Computed values

compound  symmetry  method  remark  magnetic moment per atom [μB/atom]
Sc5MgSi  P4/mmm  r²SCAN  the magnetic order is undecided  0.06
Mo2PdCu  Pmm2  r²SCAN  -  0.00